First-principles data

RhTiTe4 (space group C2/m) by r2SCAN+rVV10 -> average volume per atom 26.6 Å^3/atom
TlSrNbS<sub>4</sub> (space group P2<sub>1</sub>/m) by HSE06 -> computed band gap E<sub>g</sub> 2.97 eV